α-cristobalite SiO2(101) with 4.9 single silanols per nm², band of the O-H stretch of OH bonded to Si (one mode per cell) at the reacting site before the step O-SiMe3* + SiH2Cl2 → O-SiH2Cl* + SiMe3Cl (earlier: SiMe3(NMe2) binds at O-H and loses NMe2 as HNMe2), 1.6 nm² cell / r2SCAN+rVV10 (remark: such values missed their lab check in r2SCAN+rVV10) / harmonic wavenumber 3783 cm-1 / anharmonic wavenumber (Morse estimate) 3595 cm-1 / harmonic wavenumber with D in place of H 2755 cm-1